[PBE+MBD-FI] ReNF5 (space group P-1, no. 2), scheme: MBD-FI, parts: molecules: V_atom (PBE+MBD-FI) = 15.67 Å³ per atom, E_latt (PBE+MBD-FI) = 78.0 kJ/mol
[PBE+MBD-FI] GeH3Br (space group Cmc21, no. 36), scheme: MBD-FI, parts: molecules: V_atom (PBE+MBD-FI) = 17.55 Å³ per atom, E_latt (PBE+MBD-FI) = 42.5 kJ/mol
[PBE+MBD-FI] HgIBr (space group Cmc21), scheme: MBD-FI, parts: molecules: V_atom (PBE+MBD-FI) = 39.14 Å³ per atom, E_latt (PBE+MBD-FI) = 62.1 kJ/mol